formula	space group	method	remark	result
Ta2Te3	C2/m	r²SCAN+rVV10	-	phonon cutoff frequency 220 cm⁻¹; mean vibrational frequency 126 cm⁻¹; Debye temperature from the mean phonon frequency 243 K; maximum phonon gap 0 cm⁻¹; vibrational energy at 0 K 23.5 meV per atom; isochoric specific heat capacity (298 K) 0.162 J/g·K
Se9V2	C2/c	r²SCAN+rVV10	-	phonon cutoff frequency 345 cm⁻¹; mean vibrational frequency 169 cm⁻¹; Debye temperature from the mean phonon frequency 324 K; maximum phonon gap 75 cm⁻¹; vibrational energy at 0 K 31.4 meV per atom; isochoric specific heat capacity (298 K) 0.315 J/g·K
DyO6RhSr3	R-3c	r²SCAN	-	phonon cutoff frequency 599 cm⁻¹; maximum ω_LO(Γ) 599 cm⁻¹; mean vibrational frequency 289 cm⁻¹; Debye temperature from the mean phonon frequency 553 K; maximum phonon gap 14 cm⁻¹; vibrational energy at 0 K 53.7 meV per atom
BClF4O2	Cc	r²SCAN+rVV10	-	phonon cutoff frequency 1358 cm⁻¹; maximum ω_LO(Γ) 1358 cm⁻¹; mean vibrational frequency 447 cm⁻¹; Debye temperature from the mean phonon frequency 857 K; maximum phonon gap 220 cm⁻¹; vibrational energy at 0 K 83.1 meV per atom
BiSTe	C2/m	r²SCAN+rVV10	has imaginary modes; may be too low, without LO-TO splitting	phonon cutoff frequency 296 cm⁻¹
molybdic anhydride	P6/mmm	r²SCAN	has imaginary modes; may be too low, without LO-TO splitting	phonon cutoff frequency 985 cm⁻¹
manganese orthostannate	Imma	r²SCAN+U	-	phonon cutoff frequency 645 cm⁻¹; maximum ω_LO(Γ) 645 cm⁻¹; mean vibrational frequency 328 cm⁻¹; Debye temperature from the mean phonon frequency 629 K; maximum phonon gap 0 cm⁻¹; vibrational energy at 0 K 61.0 meV per atom
O9Ti2V4	P-3c1	r²SCAN+U	-	phonon cutoff frequency 680 cm⁻¹; maximum ω_LO(Γ) 675 cm⁻¹; mean vibrational frequency 381 cm⁻¹; Debye temperature from the mean phonon frequency 731 K; maximum phonon gap 0 cm⁻¹; vibrational energy at 0 K 70.9 meV per atom
C4HfTa3	Pm-3m	r²SCAN	-	phonon cutoff frequency 740 cm⁻¹; mean vibrational frequency 368 cm⁻¹; Debye temperature from the mean phonon frequency 706 K; maximum phonon gap 317 cm⁻¹; vibrational energy at 0 K 68.5 meV per atom; isochoric specific heat capacity (298 K) 0.193 J/g·K
AlCa3Sb3	Pnma	r²SCAN+rVV10	-	phonon cutoff frequency 308 cm⁻¹; mean vibrational frequency 147 cm⁻¹; Debye temperature from the mean phonon frequency 282 K; maximum phonon gap 31 cm⁻¹; vibrational energy at 0 K 27.3 meV per atom; isochoric specific heat capacity (298 K) 0.324 J/g·K
Heusler Co2SnZr	Fm-3m	r²SCAN	-	phonon cutoff frequency 243 cm⁻¹; mean vibrational frequency 173 cm⁻¹; Debye temperature from the mean phonon frequency 331 K; maximum phonon gap 0 cm⁻¹; vibrational energy at 0 K 32.1 meV per atom; isochoric specific heat capacity (298 K) 0.286 J/g·K
BaCaSb2Zn	Cmc2_1	r²SCAN+rVV10	-	phonon cutoff frequency 233 cm⁻¹; maximum ω_LO(Γ) 233 cm⁻¹; mean vibrational frequency 115 cm⁻¹; Debye temperature from the mean phonon frequency 221 K; maximum phonon gap 0 cm⁻¹; vibrational energy at 0 K 21.5 meV per atom